non-crystalline In–Ga–Zn oxide with [In]:[Ga]:[Zn] = 1:1:2, O atom (neighbours Ga at 1.85 Å (which has 5 O), In at 2.10 Å (5 O), In at 2.15 Å (6 O), Zn at 2.38 Å (5 O)), quenched, defect-free, sample ID 5 by LAK ΔSCF on r2SCAN geometries (remark: not checked against measurements; a learned potential made the glass) -> oxygen 1s core-level binding energy minus its mean value in the film without defects -0.15 eV
diamond cubic Si [Fd-3m], H–C complex (H_{i}–C_{i}), charge 0, C1 symmetry, local vibrational mode: the 3rd highest of 7, a bend or wag of H across its bond to C by r²SCAN -> proportion of the vibrational mode's kinetic energy localised on the hydrogen of the defect 0.90, proportion of the vibrational mode's kinetic energy localised on the carbon of the defect 0.08, tilt of the defect H atom's oscillation direction away from ⟨100⟩ 15 degrees
O_i defect in amorphous In-Zn oxide, cation ratio In:Zn = 2:1, at a site where it rests at charge 0 as a peroxide ion, with O bonded to In at 2.26 Å, In at 2.31 Å, In at 2.34 Å, and O bonded to In at 2.22 Å, In at 2.33 Å, Zn at 2.47 Å by HSE (remark: a learned potential made the glass; not checked against measurements, and a related check on crystals missed; one site in one model) -> (0/2-) CTL above the VBM 1.34 eV
C-doped Σ3 (111)[1-10] symmetric tilt grain boundary in bcc Mo, solute coverage of one atom per 0.69 nm² by r²SCAN (remark: not checked against measurements) -> free-surface segregation energy, ΔE_seg^FS, relative to interstitial solute in bulk Mo, for the lowest-energy site on either fracture surface (negative = segregation favored) -1.50 eV
zinc-blende InP [F-43m], substitutional Bi on the In site by HSE -> ZPL for capture of a valence-band hole (initial charge state 0) 0.79 eV, E_rel (h⁺ capture at q = 0) 0.19 eV, avg. phonon energy (h⁺ capture at q = 0) 27 meV, lower bound on the electron–phonon coupling strength (Huang–Rhys S) for hole capture at defect charge 0 7.0, classical barrier for nonradiative hole capture in charge state 0 0.48 eV, photoluminescence peak energy for radiative recombination of a valence-band hole with the defect in charge state 0 0.60 eV
a-HfO2 slab with 6.7 surface OH per nm², reaction CH3S* + H* → MeSH at a full inhibitor layer of methanethiol (bound by MeSH + OH* → CH3S* + H2O; 3.3 per nm²), surface cell area 1.19 nm² by r2SCAN+rVV10 (remark: this method missed its lab check on layers' densities and losses; an unconfirmed saddle; one patch of a glass that a learned potential made) -> activation energy (E_act) 0.80 eV
SiI3 adsorbed on Si-terminated ZrSi2(021) (axes c < a < b) by rev-vdW-DF2 (remark: this method missed its lab check; some starts fell apart, so it may be short-lived) -> formation energy relative to HI(g), SiH4(g) and H2(g) -3.58 eV
one magnesium atom on free-standing monolayer 1H-MoSe2 with a vacancy of one molybdenum and all its six selenium neighbours by r2SCAN+rVV10 (remark: this method missed its lab check; the empty opening is metastable) -> binding energy at the global-minimum site with respect to the free atom, positive if bound 4.08 eV, adsorption energy at the most stable site relative to bulk Mg, negative if more stable than the bulk -2.27 eV, energy of the lowest-energy site referenced to the adatom on the pristine sheet -3.65 eV
one Zr atom on free-standing single-layer 1H-MoS2 with a lone substitutional Nb on one Mo position, adatom binding site, substrate supercell of 81 atoms by HSE06+rVV10 on r2SCAN+rVV10 geometries -> HOMO level, with the atom-side vacuum level as zero -4.11 eV, energy of the lowest unoccupied state referenced to the atom-side vacuum level -3.69 eV
uncovered (111) face of copper, Si atom (bonded to 3 H and C, and to 2 Cu of the surface) of intact adsorbed SiH3Me, at a coverage of 1.14/nm² by r2SCAN ΔSCF on r2SCAN+rVV10 geometries (remark: not checked against measurements) -> core-level Si 2p3/2 binding-energy shift (relative to Si bonded to 3 H and C in gaseous SiH3Me, after adding the adsorbate-free surface's work function) -1.63 eV, initial-state part of the Si 2p3/2 shift (relative to Si bonded to 3 H and C in gaseous SiH3Me, after adding the adsorbate-free surface's work function) 1.68 eV, final-state (screening) part of the Si 2p3/2 shift (relative to Si bonded to 3 H and C in gaseous SiH3Me, after adding the adsorbate-free surface's work function) -3.31 eV
the aqueous cleavage of the Si-N bond of SiF3-NHSiH3 (a cluster model of silicon nitride) by OH⁻, 3 further explicit waters, etchant at 1 mol/L, associative path by PBE0-D3(BJ)/SMD//B3LYP-D4 (remark: this method missed its lab check; ωB97M-V's Si-N barriers are far below those from measured etch rates) -> largest free energy barrier at 25 °C measured from the reactants or any preceding minimum 54.5 kJ/mol, log10 of the pseudo-first-order Eyring rate constant per bond in s⁻¹ at 25 °C and 1 mol/L etchant 3.2
a shorted capacitor of tetragonal (P4mm) PbTiO3 (001) between Rh-ended RhAl(001) electrodes, 16 cation planes thick, ending in TiO2 below and PbO above, CsCl-type RhAl strained to fit the film, abrupt single-domain model, polarized away from the top interface, planes counted from the interface that the polarization points away from by r2SCAN+rVV10 (remark: not checked against measurements; the electrode is strained by up to 7.8%) -> polar cation–anion off-centring along the film normal in cation layer 1 0.44 angstrom, polar cation–anion off-centring along the film normal in cation layer 2 0.22 angstrom, polar cation–anion off-centring along the film normal in cation layer 3 0.36 angstrom, polar cation–anion off-centring along the film normal in cation layer 4 0.26 angstrom, polar cation–anion off-centring along the film normal in cation layer 5 0.34 angstrom, polar cation–anion off-centring along the film normal in cation layer 6 0.27 angstrom
MoP [P-6m2], free-standing 0.48 nm diameter [2-1-10] nanowire, 4 atoms per unit cell, composition Mo2P2, T = 300 K, transport along the wire axis by PBEsol on rescaled r2SCAN geometries (remark: not checked against measurements) -> G_ball (ΔEF = -0.2 eV) 1.31 G₀, G_ball (ΔEF = -0.1 eV) 2.62 G₀, G_ball (ΔEF = +0.1 eV) 2.00 G₀, G_ball (ΔEF = +0.2 eV) 2.00 G₀
reaction in water in which HO2⁻ oxidizes the Ge-H bond of Ge(SiH3)(OH)2-H (a molecular model of SiGe), 3 additional explicit waters, etchant concentration 1 mol L⁻¹, via a stepwise oxidation mechanism, not the lowest route located by ωB97M-V/SMD//B3LYP-D4 (remark: this method missed its lab check; probably too high, as this functional overestimates saddles with a long O-O bond; ωB97M-V's barriers for Ge and SiGe are far above those from measured etch rates) -> largest free energy barrier at 25 °C measured from the reactants or any preceding minimum 104.1 kJ/mol
isolated slab with 6 metal-atom layers built from bulk ferroelectric Pca21 Hf0.5Zr0.5O2 in the (100) orientation, polarized along c, alternating planes of hafnium and zirconium, 1 oxygen per 26 Å² of each face exchanged one-to-one for NH by PBEsol on r2SCAN+rVV10 geometries (remark: not checked against measurements) -> surface energy γ (mean of both faces, relative to the crystal and free NH3 and H2O at 0 K) 2.17 J/m2, energy with respect to the bulk monoclinic (P21/c) phase and isolated NH3 and H2O molecules at 0 K 632.0 meV per cation, energy of the parent bulk crystal relative to the bulk monoclinic (P21/c) phase 55.2 meV per cation, total-energy change per substitution of NH for O on the bare film, with uptake of NH3 and release of H2O (negative when energetically favoured) 1.004 eV
sigma-AlNb2 by RPBE//rev-vdW-DF2 -> formation energy -0.30 eV per atom